PBEsol ΔSCF on r2SCAN+rVV10 geometries gives an N atom (in C9H22N3, which has no bond to the surface; bonded to 3 C) of reacted N,N'-diisopropyl-N'',N''-dimethylguanidine (turned into C9H22N3 (with H from the slab, with no bond to the surface)) on (101)-oriented α-cristobalite SiO2 with a single-silanol surface concentration of 4.9 × 10¹⁴ cm⁻² (adsorbate coverage of 0.61 per nm²) (remark: its lab check passed, but had no case like this; other products may be lower) a core-level N 1s binding energy (from the vacuum level of the adsorbate-free surface, calibrated to one measured line) of 406.10 eV.

r2SCAN ΔSCF on r2SCAN+rVV10 geometries gives an N atom (bonded to 2 C and Sn, and to Si of the surface) of intact adsorbed Sn(NMe2)4 on amorphous Si3N4 with 4.3 NH2 and 4.3 NH per nm² (coverage 0.86 per nm²) (remark: its lab check passed, but had no case like this; one small patch, and a learned potential made the glass; the surface is metastable, as it has a lower form; partly dissociated, with a bond stretched by over 18%; a bond of the surface opens) a core-level N 1s binding energy (from the vacuum level of the adsorbate-free surface, calibrated to one measured line) of 403.61 eV, a core-level N 1s binding-energy shift (relative to the substrate's own line) of 2.59 eV, an initial-state part of the N 1s shift (relative to the substrate's own line) of 2.67 eV and a final-state (screening) part of the N 1s shift (relative to the substrate's own line) of -0.08 eV.